Simulation summary

DFT-r2SCAN gives a KBa₂Pt₈(101̄3) slab in P3m1 a surface energy σ of 1.1 J/m².
r2SCAN+U predicts that a SrBi₂O₄(1 0 1̄) slab in C2/c has a surface energy σ of 0.3 J/m².
DFT-r2SCAN predicts that a La₃Th₂Ge₃(0001) slab in P6₃/mcm has a surface energy σ of 0.9 J/m².
DFT-r2SCAN predicts that the (01-12) surface of PbHfO3 in R3c (another cut) has a surface energy σ of 1.1 J/m².
DFT-r2SCAN gives the (01-12) surface of CuScTi2N4 in P-3m1 a surface energy σ of 1.3 J/m².
DFT-r2SCAN predicts that the (0001) surface of NdBe2BN3H in P-62c (another cut) (remark: may be polar) has a surface energy σ of 1.7 J/m².
r2SCAN+rVV10 predicts that an Ag₂Cd₇S₈(1 0 1) slab in I4̄m2 has a surface energy σ of 0.6 J/m².
DFT-r2SCAN predicts that a CaCu5-type lanthanum pentanickel(202̄1) slab has a surface energy σ of 1.9 J/m².
DFT-r2SCAN gives the (010) surface of NaTi2Nb2N5 in C2/m a surface energy σ of 1.0 J/m².
DFT-r2SCAN predicts that a KSc₂PaS₄(011̄8) slab in R3̄m has a surface energy σ of 0.6 J/m².
DFT (LDA) gives a V₂Re(2 1 1) slab in I4/mmm a surface energy σ of 3.9 J/m².
DFT-PBEsol gives a PaV₂Si₂C(0 0 1) slab in P4/mmm a surface energy σ of 2.3 J/m².
DFT-r2SCAN gives a ScNi₃Cu₂(1 0 0) slab in Cmmm (spin-unpolarized) a surface energy σ of 1.9 J/m².
DFT-r2SCAN gives a Nb₂Co₃Ge(202̄3) slab in P6₃/mmc a surface energy σ of 2.5 J/m².
r2SCAN+rVV10 gives the (023) surface of VMo2N5 in Cmcm a surface energy σ of 0.8 J/m².
DFT-r2SCAN gives a ReCoP(1 1 1) slab in Pnma a surface energy σ of 2.2 J/m².